{"formula": "Sb₃Se₄", "sg": "R3̄m, #166", "case": "(0001) facet, outermost layer Se, subsurface Sb", "xc": "r2SCAN+rVV10", "surface formation energy [J/m²]": 0.16}
{"formula": "Li₃NdBi₂", "sg": "P3̄m1, #164", "case": "(101̄0) facet, outermost layer Li (out of LiBi), subsurface Bi (out of LiBi) and LiNd", "xc": "r2SCAN", "surface formation energy [J/m²]": 0.71}